Computed values

(111) face of bare nickel, ordered monolayer of the amine C10H6F17N (R-NH2 → RNH2*, R = 1H,1H,2H,2H-perfluorodecyl), molecules packed at 2.75 per nm², 1 to a cell by r2SCAN+rVV10 on rev-vdW-DF2 geometries (remark: this kind of calculation missed its lab check; such changes were mostly too negative) => work function shift relative to the uncoated surface -1.10 eV
C_i near SiO2 on polar-face 4H-SiC (model 3), amorphous SiO2 on 4H-SiC(000-1) (C face), interface no. 2, 5.0 Å from the interface into the SiO2, coordinated by 1 O + 1 Si at q = +2 and by 1 O + 2 Si at q = -2 by HSE06 (remark: one site in one model; this method missed its lab check) => Fermi-contact term A_iso for O-17, atom of highest spin density, q = +1 -31.1 MHz
carbon substituting for oxygen together with added hydrogen near the amorphous Al2O3/amorphous InGaZn4O7 interface, 0.3 Å into the a-Al2O3 from interface 1 by HSE06 (remark: one site in one model; includes a wider rearrangement of the stack; its depth differs with its charge; the passivant doesn't stay bonded at the defect; an unsure charge correction; not checked against measurements) => binding energy of H relative to a free H atom (positive if bound), charge state +6 before and after binding 2.22 eV
monoclinic ZrO2 in P2_1/c, Ir_{Zr} defect, spin magnetic moments of 3 and 2 μB in charge states +2 and +1, respectively by DD-r2SCAN + one-dimensional multiphonon theory with HSE06 coupling (remark: the spin is unsure; the carrier changes its orbital on the way; the host also self-traps holes; such values missed their lab check badly, and real capture can be far faster) => direct multiphonon hole capture cross-section at 300 K, charge state +1 4.9e-20 cm²
Rh in Fm-3m, kink in the A-type step on the (111) surface, from the unreconstructed (15 13 23) vicinal surface, kink spacing 12.0 Å, terrace width 8.7 Å by PBEsol => drop in kink creation energy on geometry optimisation 61 meV, excess broken bonds per kink over a straight step (bond length ≤ 3.20 Å) 1
a-In-Zn-O (cation ratio In:Zn = 2:1), In atom (bonded to 6 O at 2.13 to 2.27 Å), quenched structure 7, no defects by r2SCAN with semicore states (remark: such values missed their lab check, which had only other elements; a learned potential made the glass) => ¹¹⁵In NMR quadrupolar coupling parameter C_Q 166 MHz
α-cristobalite SiO2(101) bearing 4.9 Si-H bonds per nm², O atom (in HO2; bonded to O, and to Si of the surface) of reacted O3 (split into OH (with H from the slab, on Si) and HO2 (with H from the slab, on Si)), adsorbed at a surface density of 0.61 × 10¹⁴ per cm² by r2SCAN on r2SCAN+rVV10 geometries (remark: other products may be lower) => Q_Bader of O (ground state) -0.82 e
SiH2Cl2 on hydroxylated MgO(111) with a bridging-OH density of 13.1 per nm², coverage 1.09 per nm², reacted: split into SiH2 (on O) and 2 × Cl (unbound), 2 Si-Cl bonds opened by ωB97M-V//r2SCAN+rVV10 (remark: not checked against measurements; other products may be lower) => energy of reactive adsorption from the gas phase, negative for exothermic adsorption -0.85 eV
SiO2 on Si0.75Ge0.25(110) coherently strained to Si, Si dangling bond (backed by three Si, a centre of the Pb family) near the interface, 0.9 Å into the Si0.75Ge0.25 from interface 1, total charge 0, reaction: Si-H + HF → Si-F + H2 by HISS (remark: one path at one site in one model; not checked against measurements) => forward reaction barrier 1.83 eV, reverse barrier 2.43 eV, energy of the final state relative to the initial state -0.60 eV
reaction Ru(CH3)Cp(CO)2* → Ru(CH3)Cp(CO)* + CO* on Ru(0001) precovered with 6.3 CH3 per nm², periodic surface cell of 1.59 square nanometres by RPBE//rev-vdW-DF2 (remark: the layer rearranges into a higher form than its reference, and a lower one may exist; the search may have missed a lower arrangement of the layer; the reactant is unbound in this method, so this means little) => forward activation barrier from the adsorbed reactant 0.22 eV
BN, recoiling B atom, hexagonal BN structure, bonded to 3 N, 192-atom cell at 0 K, at r2SCAN+rVV10's lattice, kicked about 3° off [0001], 88° from pointing at a bonded neighbour, on a line that passes 0.2 Å from the N atom 3.2 Å ahead by r2SCAN molecular dynamics => maximum PKA displacement at a recoil energy of 35.7 eV 2.39 Å, maximum PKA displacement at a recoil energy of 39.1 eV 2.43 Å, maximum PKA displacement at a recoil energy of 42.8 eV 2.46 Å
NH2/NH-terminated β-Si3N4(0001) (6.0 and 6.0 nm⁻², respectively), reaction Ta-N-H* + Si2Cl6 → Ta-N-Si(SiCl3)Cl2* + HCl (next cycle's ligand exchange; following N-H* + TaCl5 → N-TaCl4* + HCl and then N-TaCl4* + NH3 → N-TaCl3(NH2)* + HCl and then N-TaCl3(NH2)* + NH3 → N-TaCl2(NH2)2* + HCl and then N-TaCl2(NH2)2* + NH3 → N-TaCl(NH2)3* + HCl and then N-TaCl(NH2)3* + NH3 → N-Ta(NH2)4* + HCl; the grafted Ta is bonded to one NH of the surface; SiCl3 = trichlorosilyl), computational cell spanning 1.50 nm^2 by transition-state theory on HSE06-D3(BJ)//r2SCAN+rVV10 (remark: r2SCAN+rVV10 missed its lab check on barriers; a higher saddle may lie on the way) => base-10 logarithm of the forward reaction rate (s⁻¹ per vacant site) for the gaseous reactant at 1 Torr and 400 °C 2.5, lg(k/s⁻¹) for passage over the barrier from the adsorbed state at 100 °C -2.5, lg(k/s⁻¹) for passage over the barrier from the adsorbed state at 200 °C 0.8, lg(k/s⁻¹) for passage over the barrier from the adsorbed state at 300 °C 2.9, lg(k/s⁻¹) for passage over the barrier from the adsorbed state at 400 °C 4.4
cubic (B1) Zn0.67Mg0.33O with 4.17% Li on the cation sublattice and 2.08% compensating vacancies on the O sublattice, unstressed, disorder represented by a single Zn30Mg16Li2O47 quasirandom cell by r2SCAN (remark: not checked against measurements) => lattice constant a 4.242 Å
HfO2(-111) (monoclinic, chlorinated surface, 9.2 Cl/nm²), ligand transfer Cl* + HI → I* + HCl, which hands I to a top Hf atom (originally bonded to 4 O and 3 Cl), in-plane supercell area: 1.31 nm2 by r2SCAN+rVV10 (remark: this method missed its lab check on barriers; a lower path may exist; includes the strain of a crowded layer; the saddle may be that of another motion) => activation energy from the adsorbed state 1.58 eV, relative energy of the transition state, with the separated reactants as zero 1.32 eV
amorphous In-Ga-Zn oxide (In:Ga:Zn = 2:1:1), In atom (bonded to 6 O; to 7 O without the defect; 2.25 Å from the defect) at an O vacancy holding one H (charge +1; as H on metal; the missing O was bonded to 3 In and 1 Zn; nearest metals In at 2.0 Å, Zn at 2.0 Å, In at 2.3 Å, In at 2.4 Å and Ga at 3.2 Å) by r2SCAN (remark: not checked against measurements; a learned potential made the glass; without the cell's charged background, about 0.2 eV higher per unit of positive charge; with the core hole its sign may differ) => In 1s binding energy shift without final-state effects, relative to the In average in the defect-free film 0.03 eV, initial-state chemical shift of the In 1s XPS binding energy from the same atom's defect-free value 0.40 eV
solid Li4Rb4(OtBu)8, molecular crystal, space group P21, 2 formula units per primitive cell by rev-vdW-DF2 => mean bond length ⟨d(Li–O)⟩ 1.894 Å, mean bond length ⟨d(Rb–O)⟩ 2.910 Å, average Li-Li separation across bridges 2.434 Å, mean bridged Li-Rb distance 3.218 Å, average Rb-Rb separation across bridges 4.125 Å, shortest H···H contact between neighboring molecules 2.17 Å
MoO2I adsorbed on Mo(111) by rev-vdW-DF2 (remark: this method missed its lab check; a pose with a barely broken bond is lower; some starts fell apart, so it may be short-lived) => adsorption energy (negative values indicate binding) -7.10 eV, formation energy relative to Mo(s), HI(g), H2O(g) and H2(g) -5.35 eV
diamond cubic Si in Fd-3m, Ga on Si's site next to S on Si's site, in its lowest form at each charge by DD-r2SCAN => lowest principal value of the elastic dipole tensor for q = +1, E_F = E_VBM (positive = expansive) 1.4 eV, middle of the three eigenvalues of the elastic dipole P, charge state q = +1, Fermi level pinned at the VBM, P > 0 for expansion 1.4 eV, highest principal component of the elastic dipole tensor, P_max (charge state +1, Fermi level at the valence band maximum, positive for expansion of the host) 2.0 eV
ZnO, nearest-neighbor Cu_{Zn}–N_{O} pair, charge +3, spin 1/2, about Cs symmetry, nucleus: O with 4 Zn at 1.90 to 2.02 Å, 3.02 Å from the atom with the most spin, mean of 2 alike by HSE06 (remark: may be spin-contaminated) => ¹⁷O Fermi contact term -0.93 MHz, A_dip(¹⁷O) (A∥ = A_iso + 2A_dip) -1.45 MHz, oxygen-17 quadrupole coupling constant (QCC) -1.67 MHz, nuclear quadrupole coupling asymmetry η 0.44, net spin within the atom's Voronoi cell 0.007 electrons, PAW-sphere p spin population of the atom 0.005 electrons
clean Ge(100)-p(2×2) with buckled dimers, P atom (in Cl2P; bonded to 2 Cl, and to Ge of the surface) of reacted PCl3 (split into Cl2P (on Ge) and Cl (on Ge)), adsorbed at a surface density of 0.78 × 10¹⁴ per cm² by r2SCAN on r2SCAN+rVV10 geometries (remark: other products may be lower) => Q_Bader of P (ground state) 0.87 e
ZnSe, nearest-neighbor N_{Se}–V_{Se} pair, charge -1, atom: Se with 4 Zn at 2.44 to 2.55 Å, 3.9 Å from the defect by r2SCAN ΔSCF (remark: such values missed their lab check, which had only other elements) => Se 3d BE shift vs. pristine crystal -0.41 eV, initial-state contribution to the Se 3d core-level shift relative to the perfect crystal -0.39 eV, final-state contribution to the Se 3d core-level shift relative to the perfect crystal -0.02 eV
AbbA BccB-stacked GaSe-type Ga2SSe bilayer, upper layer Se-Ga-Ga-S and lower layer S-Ga-Ga-Se from the bottom, atomic planes listed from the bottom, A/B/C for anions and a/b/c for cations by rev-vdW-DF2 (remark: not checked against measurements; sensitive to the choice of valence shells) => interlayer spacing d (between the facing atomic planes) 3.245 Å
the reactant complex of the gas-phase protolysis Ga(C2H5)2Cl + HCl → Ga(C2H5)Cl2 + C2H6, singlet by ωB97X-D3(BJ) => H–C separation for the bond created by the reaction 3.80 Å, Mayer bond order for the hydrogen–carbon bond established in the course of the reaction 0.00
the gas-phase dissociative ionization e⁻ + Ti(SiH3)(NMe2)3 → Ti(NMe2)3⁺ + SiH3 + 2 e⁻ by r2SCAN-D4//ωB97X-D3(BJ) (remark: not checked against measurements) => thermodynamic threshold (T = 0 K) 7.86 eV
beta-Ga2O3 in C2/m, Ca on Ga's site next to Hf on Ga's site, in its lowest form at each charge by HSEsol (remark: not checked against measurements) => (+/0) level relative to the valence band maximum 0.47 eV, pressure coefficient of the (+1/0) transition level relative to the valence band maximum 12 meV/GPa, pressure coefficient of the (+1/0) transition level relative to the conduction band, as depth below the CBM 33 meV/GPa
NH2/OH/NH-terminated a-Si2N2O (1.7, 3.4 and 3.4 groups/nm², respectively), etch step (*NH)(*O)SiF2 + HF(g) + NH3(g) → (*NH)SiF3 + *OH + NH3(g) (HF breaking the Si-O back bond, with NH3 as the proton's relay; once the site has reacted with 1 HF), at the Si whose 1.62 Å bond ruptures, initially bound to F at 1.58 and 1.60 Å, O at 1.62 Å and N at 1.68 Å, lateral cell area 1.18 nm² by RPBE//r2SCAN+rVV10 (remark: r2SCAN+rVV10 missed its lab check on barriers; a higher saddle may lie on the way; its edge-sharing tetrahedra may be unusually reactive; one patch of a glass that a learned potential made; one site of one small amorphous model; the surface is metastable, as it has a lower form) => transition-state energy minus the sum of the isolated reactant energies 1.25 eV, reverse barrier from the adsorbed products 1.14 eV
short-circuited Ir(111)/wurtzite Ga0.67Sc0.33N(0001)/Ir(111) capacitor, 8 cation layers thick, ordered alloy with minority cations in zigzag chains, fcc Ir strained to match the film, abrupt interfaces, single domain by r2SCAN+rVV10 (remark: this method missed its lab check; includes any change in the interface's bonding) => ferroelectric modulation of the electron barrier height (polarisation away from minus towards the electrode) -0.50 eV, effective charge-screening length l_eff -0.019 Å
breaking of the Si-N bond by OH⁻(aq) in SiN_x modeled as the cluster Si(OH)3-NHSi(NH2)3, 3 additional explicit H₂O, etchant at 1 mol L⁻¹, associative reaction path by PBE0-D3(BJ)/SMD//B3LYP-D4 (remark: this method missed its lab check) => G_rel of the product complex (25 °C, reference: infinitely separated reactants) -40.9 kJ/mol
reaction Si2H6* → 2 SiH3* on Si-terminated C54-TiSi2(111) precovered with 3.9 (Cp) per nm², periodic surface cell of 1.82 square nanometres by r2SCAN+rVV10//rev-vdW-DF2 (remark: the same calculation in rev-vdW-DF2 missed its lab check on clean surfaces' barriers; the layer has a lower arrangement that the search missed) => forward activation barrier from the adsorbed reactant 1.29 eV, E_TS relative to the gas-phase reactant 0.93 eV
clean Cu(110) surface after addition of 11.2 Cl/nm², recoil ejection of Cu from the surface, kick along the outward normal to the Cu atom, which has 3 Cu-Cu and 3 Cu-Cl bonds to the surface and lies 0.84 Å below the highest atom, 0.72 nm² cell at 0 K, one trajectory after a recoil of 4.862 eV, the departing fragment being the kicked atoms with any ligands that hung on them, less any that have broken away by r2SCAN molecular dynamics => Δz_frag at t = 14.69 fs 0.56 Å, Δz_frag at t = 27.08 fs 1.00 Å, Δz_frag at t = 43.12 fs 1.54 Å, Δz_frag at t = 61.64 fs 2.06 Å, Δz_frag at t = 80.74 fs 2.50 Å, Δz_frag at t = 116.18 fs 3.01 Å
TiN in Fm-3m, randomly placed Mo atoms on Ti sites, 12.0 per 100 lattice sites, or 24% of the Ti sites, atoms at rest, averaged over directions by LDA + Kubo-Greenwood on PBEsol geometries => residual resistivity ρ_0 102 μΩ cm, residual resistivity per unit defect concentration 8.5 μΩ cm per % of sites
Mn_Ni substitutional defect at the Σ5 (210)[001] symmetric tilt GB in NiSi2 (fluorite), solute replacing Ni at the GB plane, 1.30 nm² of boundary per solute atom by r2SCAN (remark: not checked against measurements) => solute binding energy relative to a substitutional site in bulk NiSi2, negative if bound 0.48 eV